Simulation summary

We ran ωB97M-V/SMD//B3LYP-D4 on the aqueous cleavage of the Si-O bond of Si(OH)3-OAs(OH)2 (a cluster model of arsenic-doped oxide) by water (helped by H3PO4) (microsolvated by 3 extra waters, 1 mol/L etchant, associative route) (remark: this method missed its lab check) and found that its electronic energy change on forming the reactant complex from the isolated reactants is -45.6 kJ mol⁻¹, its electronic energy of the Si–O bond-forming first transition state with respect to the separated reactants is -8.6 kJ mol⁻¹, its relative electronic energy of the first intermediate (adduct, separated reactants = 0) is -16.5 kJ mol⁻¹, its electronic energy change from the isolated reactants to transition state 2 (hydrogen transfer) is 3.8 kJ mol⁻¹, its electronic energy of the second intermediate (adduct) relative to the isolated reactants is -4.1 kJ mol⁻¹ and its electronic energy of the third transition state relative to the separated reactants (Si-O breaks and 2 H transfers) is 0.8 kJ/mol.

When Ti–O bond cleavage in Ti(OH)₂F-OTi(OH)₃ (a cluster model of TiO₂) by F⁻ in aqueous solution (3 extra explicit H2O, [etchant] = 1 M, incoming ligand coordinates to the metal first) is calculated with ωB97M-V/SMD//B3LYP-D4 (remark: this method missed its lab check; includes the metal's uptake of water; the metal may hold too few waters; forms with a further bridge, which can be much lower, were left out), the electronic energy change on forming the reactant complex from the isolated reactants is -79.4 kJ mol⁻¹, the electronic energy of the Ti–F bond-forming first transition state with respect to the separated reactants is -73.8 kJ mol⁻¹, the electronic energy of the first intermediate (bond intact, new non-water ligand on the metal) relative to the separated reactants is -129.2 kJ mol⁻¹, the electronic energy change from the isolated reactants to transition state 2 (hydrogen transfer) is -77.6 kJ mol⁻¹, the electronic energy of IM2 (uncleaved, with a new non-water group attached to the metal) relative to the sum of the isolated reactant energies is -104.2 kJ mol⁻¹ and the relative electronic energy of TS3 (Ti-O scission, separated reactants set to zero) is -75.6 kJ mol⁻¹.